Computed values

Task: estimate the PBEsol ΔSCF on HSE06 geometries result for an O atom (bonded to 2 Si at 1.64 to 1.65 Å with an angle of 157°; 3.5 Å from the defect's centre; 1.8 Å into the amorphous SiO2 from the interface) at a Ge dangling bond (backed by two Ge and one Si) (charge 0; spin moment 1 μB; 0.5 Å into the Si0.25Ge0.75 from the interface) in a stack of SiO2 on the (001) surface of relaxed Si0.25Ge0.75 (remark: atoms' shifts narrowly missed their lab check; one small model of the interface; the alloy is an ordered stand-in; the mean of any spin-split line).
Answer: O 1s BE shift vs. the same atom without the defect -0.06 eV

Q: What does r2SCAN ΔSCF give for a substitutional La impurity at the Zr site next to a substitutional Ti impurity at the Zr site (La_Zr–Ti_Zr) in monoclinic O2Zr (space group #14) (charge -1, atom: O with 1 Ti at 1.81 Å, 1 Zr at 2.16 Å and 1 La at 2.35 Å, 1.8 Å from the defect) (remark: such values missed their lab check)?
A: The ΔE_B(O 1s) relative to the same site in the perfect lattice is -0.12 eV, the O 1s binding energy minus its site-averaged value in the defect-free lattice is -0.35 eV, the initial-state component of the oxygen 1s XPS chemical shift, referenced to the same crystallographic site in the defect-free host is 0.08 eV and the final-state contribution to the O 1s core-level shift relative to the same site in the perfect crystal is -0.20 eV.

Q: What does r2SCAN ΔSCF give for an O atom (neighbours Ga at 1.84 Å (which has 4 O), Ga at 1.93 Å (5 O), Zn at 2.02 Å (4 O); 2.47 Å from the defect) at an O vacancy with one H 2.4 Å away (charge -1; as H on metal; the missing O was bonded to 1 Ga and 2 Zn; the metals nearest to the vacant site are Ga at 1.4 Å, Zn at 1.6 Å, Zn at 1.7 Å, Ga at 3.3 Å and Ga at 3.4 Å) in Ga-Zn-O in the amorphous phase (Ga:Zn at. ratio 1:1) (remark: not checked against measurements; a learned potential made the glass; metals trap two of the electrons; without the cell's charged background, about 0.2 eV higher per unit of positive charge)?
A: The core-electron binding energy shift ΔCEBE of O 1s from the O mean in the defect-free film is -0.75 eV.

Task: estimate the HSE06 ΔSCF result for an O atom (bonded to 1 Si at 1.64 Å and 2 Hf at 2.14 to 2.20 Å; 2.4 Å from the defect's centre; 0.6 Å into the amorphous SiO2 from the SiO2/HfO2 interface nearest the channel's upper face) at an O vacancy (charge 0; 1.5 Å into the amorphous HfO2 from the SiO2/HfO2 interface nearest the channel's upper face) in a stack of HfO2/SiO2 gate stack on Si(110) (remark: atoms' shifts narrowly missed their lab check; one small model of the interface).
Answer: O 1s XPS peak shift on the binding-energy scale, measured from the mean position inside the defect-free amorphous SiO2 covering the top of the channel -0.21 eV

Q: What does r2SCAN ΔSCF on r2SCAN+rVV10 geometries give for an O atom (bonded to C; O-C 1.13 Å) of intact adsorbed Mo(CO)6 on β-Ga2O3 (010) surface without adsorbates (adsorption density 0.73 nm⁻²) (remark: not checked against measurements; the surface is metastable, as it has a lower form; less sure, as electrons probably drifted into a level that the hole pulls down)?
A: The core-level O 1s binding-energy shift relative to O bonded to C in gaseous hexacarbonylmolybdenum is 0.63 eV and the final-state (screening) part of the O 1s shift (relative to O bonded to C in gaseous hexacarbonylmolybdenum) is -0.93 eV.

Q: What does r2SCAN ΔSCF give for an O atom (neighbours Ga at 1.89 Å (which has 4 O), Zn at 2.02 Å (4 O), In at 2.24 Å (6 O), In at 2.35 Å (5 O); 3.54 Å from the defect) at an O vacancy with one H 3.7 Å away (charge +1; as H on metal; the missing O was bonded to 3 In and 1 Zn; the metals nearest to the vacant site are Zn at 1.6 Å, In at 2.1 Å, In at 2.6 Å, Zn at 3.0 Å and In at 3.0 Å) in a-InGaZnO (In:Ga:Zn = 5:1:3) (remark: not checked against measurements; a learned potential made the glass; without the cell's charged background, about 0.2 eV higher per unit of positive charge)?
A: The core-electron binding energy shift ΔCEBE of O 1s from the O mean in the defect-free film is 0.09 eV.

Q: What does r2SCAN ΔSCF on HSE06 geometries give for an O atom (bonded to 2 Si at 1.64 to 1.65 Å with an angle of 163°; 3.8 Å from the defect's centre; 2.4 Å into the amorphous SiO2 from the other interface) at interstitial H (charge +1; 5.4 Å into the amorphous SiO2 from the interface) in a stack of atomistic model 2 of SiO2 on the (001) surface of silicon (remark: atoms' shifts narrowly missed their lab check; one small model of the interface)?
A: The O 1s BE shift vs. the same atom without the defect is 0.63 eV.

Q: What does PBEsol ΔSCF on r2SCAN+rVV10 geometries give for an O atom (bonded to H and C, and to La of the surface; donating an H bond to O) of intact adsorbed acetylacetone (enol) on (0001)-oriented hexagonal La2O3 with a hydroxylated surface carrying 10.0 OH sites per nm² (adsorption density 0.83 nm⁻²) (remark: its lab check passed, but had no case like this; one of several forms of this termination; the surface is metastable, as it has a lower form; the substrate's O line converged slowly; at best metastable, as a reacted form is lower; a bond of the surface opens; a little less sure, as it converged slowly)?
A: The O 1s BE shift from the substrate signal is 3.31 eV.